Simulation summary

Task: estimate the HSE06 at r2SCAN's lattice result for V_Zr-Si_Hf in HfZrO4 (Pc) (polar orthorhombic phase, Hf and Zr in alternate (001) planes, charge -4, C1 symmetry, local vibrational mode: the highest of 4, mainly a stretch of O-Si) (remark: its lab check passed, but had no case like this).
Answer: harmonic vibrational frequency 1061 cm^-1